First-principles data

Crystal & Space group & System & Functional & Result \\
\hline
cubic Ta2NbIr & Fm-3m, cubic & - & GW (G0W0@PBEsol) & density of states within about 0.2 eV of the Fermi level 0.345 states/eV per atom; mean Fermi velocity 3.143 10⁵ m/s \\
hcp silver & P63/mmc, hexagonal & -1% biaxial strain in the (11-20) plane & WC & density of states within about 0.2 eV of the Fermi level 0.281 states/eV per atom; mean Fermi velocity 13.45 10⁵ m/s \\
tetragonal Sc2RuAl & P4/mmm, tetragonal & at 1.5 GPa & DFT-PBEsol & density of states within about 0.2 eV of the Fermi level 0.415 states/eV per atom; mean Fermi velocity 4.812 10⁵ m/s \\
orthorhombic Nb3In & Cmcm, orthorhombic & - & LAK & density of states within about 0.2 eV of the Fermi level 0.615 states/eV per atom \\
tetragonal ScZrRu2 & P4/mmm, tetragonal & - & DFT (r2SCAN) & density of states within about 0.2 eV of the Fermi level 0.359 states/eV per atom; mean Fermi velocity 7.257 10⁵ m/s; Drude plasma energy (mean over directions) 5.838 eV; Drude plasma energy (in the basal plane) 5.998 eV; Drude plasma energy (along c) 5.502 eV; resistivity times mean free path, ρλ (mean over directions) 11.88 10⁻¹⁶ Ω m² \\
monoclinic InZnAs2 & P2/m, monoclinic & - & DFT (LDA) & density of states within about 0.2 eV of the Fermi level 0.390 states/eV per atom; mean Fermi velocity 7.915 10⁵ m/s \\
monoclinic TiPtSSe3 & Pm, monoclinic & +1.5% biaxial strain in the (100) plane, other dimensions held & DFT (LDA) & density of states within about 0.2 eV of the Fermi level 0.086 states/eV per atom \\
cubic platinum silicide & Pm-3m, cubic & on the lattice of RuSi & GW (G0W0@PBE) & density of states within about 0.2 eV of the Fermi level 0.259 states/eV per atom; mean Fermi velocity 11.40 10⁵ m/s \\
AlCoRuNi & Pmmm & - & hybrid DFT (HSE06) & density of states within about 0.2 eV of the Fermi level 0.186 states/eV per atom; spin polarisation near the Fermi level 0.97 %; largest spin moment on one atom 2.511 μB \\
hexagonal Ca3Zn & P-6m2, hexagonal & - & r2SCAN+D3(BJ) & density of states within about 0.2 eV of the Fermi level 1.056 states/eV per atom \\
tetragonal Zr7Mo & P4/mmm, tetragonal & on the lattice of Ta7Mo & DFT-PBEsol & density of states within about 0.2 eV of the Fermi level 1.260 states/eV per atom \\
tetragonal TaPd & P4/nmm, tetragonal & +1.6% uniaxial strain along [100], other dimensions held & hybrid DFT (HSE06) & density of states within about 0.2 eV of the Fermi level 0.368 states/eV per atom; mean Fermi velocity 5.962 10⁵ m/s; energy relative to the unstrained cell 3.982 meV/atom; uniaxial stress, positive in tension 4.721 GPa \\